Compound, Space group, Case, Method, Remark, Result
monoclinic indium sulfide (In5S7), #12, -, r2SCAN+SOC, doubtful: it includes the strain energy of another functional's geometry, formation enthalpy -0.69 eV per atom
orthorhombic intermetallic Ru2Co2NiAl5, #38, -, DFT (PBEsol), -, net magnetization 0.01 μB/atom
monoclinic InAl2P2As, #8, "(010)-oriented surface, 6.0 Å thin film", HSE06 hybrid DFT, -, electron affinity 4.70 eV
Ti3Al7, C2/m, "(110) surface, 7.5 Å film", HSE06 hybrid DFT, doubtful: it includes the strain energy of another functional's geometry, γ_surf 1.85 J m⁻²
rhombohedral NaLaTi2O6 (sodium lanthanum titanate), #146, "neutral Ti_La center, 40-atom supercell", evGW@r2SCAN, -, theoretical largest spacing between adjacent energy levels near the Fermi level 2.772 eV; theoretical energy gap between occupied and unoccupied states 2.225 eV
Ru3Ir2Cu2Al3, P-1, "neutral Ru vacancy (14-fold site), 30-atom cell", r2SCAN+SOC, -, electronic density of states near the Fermi level (within about 0.4 eV) 0.805 states/eV per atom
IrRh2CoAl4, R-3m, "(10-10) surface, 4.8 Å film", r2SCAN meta-GGA, -, electronic density of states near the Fermi level (within about 0.2 eV) 0.465 states/eV per atom; spin polarisation in the vicinity of the Fermi level -20.16 %; maximum atom-resolved spin moment 1.761 μ_B
trigonal intermetallic HfTa3V8, #156, "neutral vanadium-on-tantalum antisite (next to 1 Hf, 3 Ta and 12 V), 36-atom host supercell, chemical potentials taken from the elemental phases", r2SCAN+SOC, doubtful: it includes the strain energy of another functional's geometry, E_form 0.82 eV
antiperovskite Ca3SnO, Pm-3m, "Bi substituting for Ca, 1 in 21", r2SCAN meta-GGA, -, volume change per atom 1.647 %
tetragonal yttrium rhodium arsenide (YRh2As2), #129, "(100)-oriented surface, 4.2 Å thin film", PBEsol+DMFT, -, theoretical band gap 0.00 eV
Sc4Ga2AlBN8, P1, -, r2SCAN meta-GGA, -, formation enthalpy -1.28 eV per atom
hexagonal platinum boride (Pt2B), #194, "Hf_Pt center, 1 of 16 replaced", DFT (PBEsol), -, unit-cell parameter a 2.953 Å; unit-cell parameter c 10.22 Å; mean distance between the dopant and its 3 nearest neighbours 2.577 Å; volume change per atom 2.487 %
Hf3Ti5Si8, Pm, "Al substituting for Si (site 7 of 8), 6.25% Al", r2SCAN meta-GGA, -, unit-cell parameter a 6.677 Å; b lattice parameter 3.690 Å; unit-cell parameter c 10.21 Å; mean distance between the dopant and its 9 nearest neighbours 2.669 Å; volume change per atom 0.794 %
tetragonal ordered PdIn0.5Al0.5, #123, "(110)-oriented surface, 17.3 Å thin film", HISS, -, theoretical band gap 0.00 eV
triclinic Sr3Tl6As4P2, #2, -, DFT (PBEsol), -, formation enthalpy -0.39 eV per atom
cubic intermetallic RuPdGaAl, #216, "Ni_Al center, 25% Ni-doped", vdW-DF2, -, electronic density of states near the Fermi level (within about 0.4 eV) 0.652 states/eV per atom
tetragonal sodium manganese tin selenide (Na2MnSnSe4), #82, "Al_Mn center, 1 of 4 replaced", r2SCAN+rVV10, "doubtful: the moment doesn't fit the electron count, so bands are partly filled on this k-mesh", theoretical largest spacing between adjacent energy levels near the Fermi level 1.013 eV; theoretical energy gap between occupied and unoccupied states 0.000 eV
tetragonal intermetallic Co4ZnAl5, #123, -, MACE-MPA-0 (machine-learned potential), -, lowest Γ-point phonon frequency excluding acoustic modes (imaginary reported as negative) 67.59 cm^-1
cubic intermetallic MoAl12, #204, "neutral Al_Mo center, 52-atom supercell", SCAN+rVV10, -, electronic density of states near the Fermi level (within about 0.4 eV) 0.297 states/eV per atom
trigonal InAl5P4Sb2, #156, "neutral Al_Sb center (next to 1 Al and 3 In), 48-atom supercell", HISS, -, electronic density of states near the Fermi level (within about 0.4 eV) 0.038 states/eV per atom
half-Heusler HfRhAs, -, "(110)-oriented surface, 12.7 Å thin film", HSE06 hybrid DFT, -, theoretical direct band gap 0.351 eV
tetragonal intermetallic Zr2Co2Au, #127, "(100)-oriented surface, 6.9 Å thin film", HSE06 hybrid DFT, doubtful: it includes the strain energy of another functional's geometry, γ_surf 2.02 J m⁻²
orthorhombic intermetallic Zr2TaVNb12, #44, -, r2SCAN meta-GGA, -, electronic density of states near the Fermi level (within about 0.4 eV) 1.401 states/eV per atom; energy relative to the composition-weighted average of ZrTaNb6 and ZrVNb6 in their Amm2 forms -0.444 meV/atom
intermetallic GdCu, -, "slab model of the (110) surface, thickness: approx. 12 Å", HSE06 hybrid DFT, -, net magnetization 3.83 μB/atom